DFT results

According to r²SCAN+rVV10, rhombohedral FeI3 (#148) has an angle from collinear of the spiral's nearest spins that turn of 84 °.